First-principles data

orthorhombic KVO3 (Pbcm, no. 57) by r2SCAN+rVV10 => magnetization M 0.0 μB/atom
alpha-SnO (P4/nmm, no. 129) by r2SCAN+rVV10 => magnetization M 0.0 μB/atom
orthorhombic Na2Ge2Se5 (Cmcm, no. 63) by r2SCAN+rVV10 => magnetization M 0.0 μB/atom
Sc2SnN (P63/mmc) by DFT-r2SCAN => magnetization M 0.0 μB/atom
tetragonal MnCuAs (P4/nmm, no. 129) by DFT-r2SCAN => magnetization M 0.0 μB/atom
RbScPb (P4/nmm) by DFT-r2SCAN => magnetization M 0.0 μB/atom
K3AuS2 (R-3c) by r2SCAN+rVV10 => magnetization M 0.0 μB/atom
orthorhombic Y4Pt3Si (Pmn2_1, no. 31) by DFT-r2SCAN => magnetization M 0.0 μB/atom
rhombohedral Rb4InP2I (R-3m, no. 166) by r2SCAN+rVV10 => magnetization M 0.0 μB/atom
tetragonal BaSrSi4 (I-4m2, no. 119) by DFT-r2SCAN => magnetization M 0.0 μB/atom
trigonal Hg2AuNbF6 (P-31m, no. 162) by r2SCAN+rVV10 => magnetization M 0.0 μB/atom
tetragonal HgInGaTe4 (I-4, no. 82) by DFT-r2SCAN => magnetization M 0.0 μB/atom
LiMgF3 (Pnma) by DFT-r2SCAN => magnetization M 0.0 μB/atom
cubic YThH6 (Pm-3, no. 200) by DFT-r2SCAN => magnetization M 0.0 μB/atom
orthorhombic RaSrHf2O6 (Cmcm, no. 63) by DFT-r2SCAN => magnetization M 0.0 μB/atom
cubic Ba2TaNbO6 (Fm-3m, no. 225) by DFT-r2SCAN (remark: the magnetic order is undecided) => magnetization M 0.0 μB/atom